Computed values

crystal	space group	method	result
NaSi(CN2)N	Pca21	r²SCAN, with faces that a learned potential relaxed and DFT didn't	E_form of a 5 nm particle from MLFF-relaxed slabs not re-relaxed in DFT -0.635 eV atom⁻¹
LiTiPtAl	F-43m	r²SCAN+rVV10	D_calc 8.12 g/cc; signed distance to the hull of all other phases (positive above) -142 meV atom⁻¹; atomization energy per atom 5.01 eV atom⁻¹
MgGeI4	C2/m	HSE06+D3	calculated band gap 2.87 eV
P in Ge(001) (strain +2%, Δμ_Br = −0.03 eV)	-	r2SCAN	surface free energy γs 0.248 J/m^2; chemical potential at which the surface clears -0.872 eV; mean surface stress ⟨f⟩ -0.0694 N/m; absolute chemical potential offset from the nearest phase boundary 0.80 eV; segregation energy ΔE_seg -0.473 eV